Simulation summary

At the PBEsol on HSE06 geometries level, C on Si's site next to interstitial O in α-quartz SiO2 in P3221 (charge -1, spin 1/2, about C1 symmetry, nucleus: O with 1 Si at 1.64 Å, part of the defect and with the most spin) (remark: this charge is never the stable one) shows an isotropic ¹⁷O hyperfine coupling a of -25.2 MHz, an axial ¹⁷O hyperfine coupling b (A∥ = a + 2b) of -112 MHz, a quadrupole coupling eQVzz/h of ¹⁷O of -10.2 MHz and a net spin on the atom (in its Voronoi cell) of 0.725 electrons.